Calculated properties

1. orthorhombic CoAu2Ag in #25, ε_biax = +1.5% in the (001) plane: EAM (force field) energy relative to the unstrained cell 3.858 meV/atom, mean in-plane stress, positive in tension 2.628 GPa
2. Si4C in Cm, +0.5% biaxial strain in the (0001) plane: PET-OMAD-S (machine-learned potential) energy relative to the unstrained cell 0.491 meV/atom, mean in-plane stress, positive in tension 0.970 GPa